Simulation summary

We ran r2SCAN+rVV10 on a Pd dopant on a Ga site in gallium antimonide and found that its shortest Pd–Sb bond length, q = 0 is 2.56 angstrom, its displacement of Pd from the lattice site in charge state 0 is 0.07 angstrom, its shortest Pd–Sb bond length, q = -2 is 2.54 angstrom and its displacement of Pd from the lattice site in charge state -2 is 0.01 angstrom.